{"formula": "Al6CuGa12", "sg": "#148", "xc": "r2SCAN meta-GGA", "400–700 nm absorption cross section per volume of a sphere in water in the small-particle limit [μm²/μm³]": 6.0, "700–1350 nm absorption cross section per volume of a sphere in water in the small-particle limit [μm²/μm³]": 1.5}
{"formula": "Sr3Ni2", "sg": "Cmmm", "xc": "r2SCAN meta-GGA", "400–700 nm absorption cross section per volume of a sphere in water in the small-particle limit [μm²/μm³]": 26, "700–1350 nm absorption cross section per volume of a sphere in water in the small-particle limit [μm²/μm³]": 9.2}
{"formula": "TiAuSi", "sg": "Pnma", "xc": "r2SCAN meta-GGA", "400–700 nm absorption cross section per volume of a sphere in water in the small-particle limit [μm²/μm³]": 13, "700–1350 nm absorption cross section per volume of a sphere in water in the small-particle limit [μm²/μm³]": 4.5}
{"formula": "In4MgSn", "sg": "#187", "xc": "r2SCAN meta-GGA", "400–700 nm absorption cross section per volume of a sphere in water in the small-particle limit [μm²/μm³]": 3.2, "700–1350 nm absorption cross section per volume of a sphere in water in the small-particle limit [μm²/μm³]": 0.84}
{"formula": "AuCuInTi", "sg": "#216", "xc": "r2SCAN meta-GGA", "400–700 nm absorption cross section per volume of a sphere in water in the small-particle limit [μm²/μm³]": 10, "700–1350 nm absorption cross section per volume of a sphere in water in the small-particle limit [μm²/μm³]": 6.3}
{"formula": "BLaRh4", "sg": "#191", "xc": "r2SCAN meta-GGA", "400–700 nm absorption cross section per volume of a sphere in water in the small-particle limit [μm²/μm³]": 13, "700–1350 nm absorption cross section per volume of a sphere in water in the small-particle limit [μm²/μm³]": 4.1}
{"formula": "Mg9Pd3Y", "sg": "#12", "xc": "r2SCAN meta-GGA", "400–700 nm absorption cross section per volume of a sphere in water in the small-particle limit [μm²/μm³]": 27, "700–1350 nm absorption cross section per volume of a sphere in water in the small-particle limit [μm²/μm³]": 3.1}
{"formula": "AsLa4Se2Sn", "sg": "#10", "xc": "r2SCAN+rVV10", "400–700 nm absorption cross section per volume of a sphere in water in the small-particle limit [μm²/μm³]": 14, "700–1350 nm absorption cross section per volume of a sphere in water in the small-particle limit [μm²/μm³]": 7.8}
{"formula": "PdSn3Sr2", "sg": "#8", "xc": "r2SCAN meta-GGA", "400–700 nm absorption cross section per volume of a sphere in water in the small-particle limit [μm²/μm³]": 15, "700–1350 nm absorption cross section per volume of a sphere in water in the small-particle limit [μm²/μm³]": 5.3}
{"formula": "Ag3Zn2", "sg": "#12", "xc": "r2SCAN meta-GGA", "400–700 nm absorption cross section per volume of a sphere in water in the small-particle limit [μm²/μm³]": 20, "700–1350 nm absorption cross section per volume of a sphere in water in the small-particle limit [μm²/μm³]": 1.2}
{"formula": "Au5RhZn6", "sg": "#71", "xc": "r2SCAN meta-GGA", "400–700 nm absorption cross section per volume of a sphere in water in the small-particle limit [μm²/μm³]": 21, "700–1350 nm absorption cross section per volume of a sphere in water in the small-particle limit [μm²/μm³]": 2.2}
{"formula": "Al3CoGe2Y3", "sg": "#189", "xc": "r2SCAN meta-GGA", "400–700 nm absorption cross section per volume of a sphere in water in the small-particle limit [μm²/μm³]": 9.7, "700–1350 nm absorption cross section per volume of a sphere in water in the small-particle limit [μm²/μm³]": 3.4}
{"formula": "Cu3MgNi4O12", "sg": "#204", "xc": "r2SCAN+U", "400–700 nm absorption cross section per volume of a sphere in water in the small-particle limit [μm²/μm³]": 20, "700–1350 nm absorption cross section per volume of a sphere in water in the small-particle limit [μm²/μm³]": 11}
{"formula": "PdRhSe3", "sg": "#148", "xc": "r2SCAN meta-GGA", "400–700 nm absorption cross section per volume of a sphere in water in the small-particle limit [μm²/μm³]": 15, "700–1350 nm absorption cross section per volume of a sphere in water in the small-particle limit [μm²/μm³]": 5.3}
{"formula": "Co2NbTa3", "sg": "#42", "xc": "r2SCAN meta-GGA", "400–700 nm absorption cross section per volume of a sphere in water in the small-particle limit [μm²/μm³]": 11, "700–1350 nm absorption cross section per volume of a sphere in water in the small-particle limit [μm²/μm³]": 3.4}
{"formula": "La2Pt4Ga3Bi", "sg": "P-4m2", "xc": "r2SCAN meta-GGA", "400–700 nm absorption cross section per volume of a sphere in water in the small-particle limit [μm²/μm³]": 23, "700–1350 nm absorption cross section per volume of a sphere in water in the small-particle limit [μm²/μm³]": 5.1}